[HSE06] ThSnS3 in P21/m, #11: theoretical smallest direct gap = 1.617 eV